| compound | space group | case | method | magnetic moment [μ_B/atom] |
|---|---|---|---|---|
| paramontroseite VO2 | Pnma | +2% uniaxial strain along [001], other dimensions held | DFT (PBEsol) | 0.33 |